Computed values

formula  space group  case  theory  remark  result  observed
orthorhombic Ra2MnSiO6  #26  -  r²SCAN+U  -  density ρ 6.51 g/cm3; signed distance to the hull of all other phases (positive above) 54 meV per atom  -
cubic Cs2KAsF6  #225  -  HSE06 hybrid DFT  -  theoretical min. direct gap 5.99 eV; density ρ 4.05 g/cm3; signed distance to the hull of all other phases (positive above) 47 meV per atom  -
LaIn3  Pm-3m  -  r2SCAN meta-GGA  -  density ρ 7.41 g/cm3; E_coh 3.37 eV per atom; N(E_F) 0.58 per eV per atom  -
cubic Th3Pt3Bi4  #220  -  r2SCAN meta-GGA  -  total magnetic moment per atom 0.0 μB per atom  -
trigonal GeICl  #156  -  rev-vdW-DF2  -  ΔH_f -0.6 eV per atom  -
EuB2O4  Pbcn  -  r2SCAN meta-GGA  the magnetic order is undecided  total magnetic moment per atom 1.0 μB per atom  -
Mn3CrRh4Te4  P-4m2  -  r2SCAN meta-GGA  -  ΔH_f -0.4 eV per atom  -
PbSnO2  Pmma  gap: HSE06, wavelength: 808, thickness: 500  an independent-particle absorption spectrum (r²SCAN+rVV10, shifted to HSE06's gap)  -  theoretical energy of the absorption threshold above the fundamental gap 0.11 eV; RI at 808 nm 2.63; birefringence Δn at 808 nm 0.176  -
triclinic NaFe2F6  #1  -  r²SCAN+U  -  total magnetic moment per atom 0.6 μB per atom  -
tetragonal TiCo2Pd  #123  -  r2SCAN meta-GGA  -  site magnetic moment (max.) 1.50 μ_B; spontaneous magnetization 0.41 T; absolute spin polarisation at the Fermi level 86 %  -
cubic Mo6OsAs  #200  -  GGA-PBE  -  total magnetic moment per atom 0.0 μB per atom  -
tetragonal BaMn3O4  #121  -  r2SCAN meta-GGA  -  site magnetic moment (max.) 3.84 μ_B; spontaneous magnetization 0.00 T; E(lowest non-FM order) − E(FM) -166 meV per magnetic atom  -
cubic MoNi6Al  #225  -  r2SCAN meta-GGA  -  density ρ 8.74 g/cm3; signed distance to the hull of all other phases (positive above) 59 meV per atom; E_coh 4.82 eV per atom; N(E_F) 0.73 per eV per atom  -
PrZrAs  I4/mmm  -  r²SCAN+rVV10  4f moments left out; the magnetic order is undecided  site magnetic moment (max.) 0.17 μ_B; spontaneous magnetization 0.07 T; absolute spin polarisation at the Fermi level 23 %; E(lowest non-FM order) − E(FM) 1 meV per magnetic atom  -
monoclinic AgAlSi2O6  #15  -  GGA-PBE  -  total magnetic moment per atom 0.0 μB per atom  -
orthorhombic CsTaB2O6  #38  -  r²SCAN+rVV10  -  ΔH_f -2.8 eV per atom  -
antifluorite magnesium stannide  #225  -  HSE06 hybrid DFT  -  theoretical min. direct gap 2.05 eV  smallest direct gap 1.2 eV
orthorhombic RbK2Pt4Tl3  #65  -  r2SCAN meta-GGA  -  ΔH_f -0.2 eV per atom  -
cubic Sr2BiFeO6  #225  -  r²SCAN+U  -  density ρ 6.68 g/cm3; signed distance to the hull of all other phases (positive above) 32 meV per atom  -
rhombohedral W2IrB6  #166  -  r2SCAN meta-GGA  -  bulk modulus 317 GPa  -
orthorhombic K2PdBr2F2  #25  -  r²SCAN+rVV10  -  volume 24 A^3/atom  -
Na3Li3Cr2F12  Ia-3d  -  r²SCAN+U  -  ΔH_f -3.1 eV per atom  -
hexagonal NaAlO2 (sodium aluminate)  #194  -  r2SCAN meta-GGA  -  ΔH_f -2.8 eV per atom  NaAlO2 (Pna21): formation enthalpy -1137.3 kJ/mol (298 K)
monoclinic RbMoRe2As3  #11  -  mBJ  -  theoretical difference between the lowest direct gap and the fundamental band gap in mBJ 0.12 eV  -
rhombohedral CsMnVO4  #166  -  r²SCAN+U  -  site magnetic moment (max.) 3.95 μ_B; spontaneous magnetization 0.00 T; E(lowest non-FM order) − E(FM) -18.6 meV per magnetic atom  -
cubic CaZn  #221  -  r²SCAN+rVV10  -  ΔH_f -0.2 eV per atom  -
hexagonal NpRh3Sn2  #191  -  GGA-PBE  -  site magnetic moment (max.) 3.90 μ_B; spontaneous magnetization 0.39 T; absolute spin polarisation at the Fermi level 68 %; E(lowest non-FM order) − E(FM) 5 meV per magnetic atom  -
tetragonal ThMgSi  #139  -  r2SCAN meta-GGA  -  density ρ 6.71 g/cm3; E_coh 4.65 eV per atom; N(E_F) 0.33 per eV per atom  -
monoclinic LuSbF6  #11  -  GGA-PBE  -  total magnetic moment per atom 0.0 μB per atom  -
cubic KNa2Sb  #225  -  HSE06's gap, shifted by Allen-Heine-Cardona theory (PBEsol) and a learned potential's expansion (of a structure that only it relaxed)  -  theoretical bandgap energy E_g at room temperature 1.25 eV  band gap 1.0 eV (cubic, p-type photocathode)
orthorhombic Sr2SiS4  #40  -  r2SCAN meta-GGA  -  clamped-ion dielectric permittivity ε(∞) 4.33; lowest optical phonon frequency ω_opt(Γ) 41 cm-1; maximum phonon frequency ω_max at Γ (with NAC) 543 cm-1  -
orthorhombic GdPtSi  #62  -  r2SCAN meta-GGA  -  density ρ 11.07 g/cm3; signed distance to the hull of all other phases (positive above) 19 meV per atom; E_coh 6.00 eV per atom; N(E_F) 0.45 per eV per atom  -